Interstitial Cl in Sc5TaN6 in C2/m was studied in DFT-r2SCAN (remark: with one N atom pushed out of its site, with the framework broken), where its single-atom chlorine binding energy in the host equals -6.27 eV.
A chlorine interstitial defect in Co9Ge4B2 in I-42m was studied in DFT-r2SCAN (remark: with the framework broken), where its single-atom chlorine binding energy in the host equals -3.31 eV.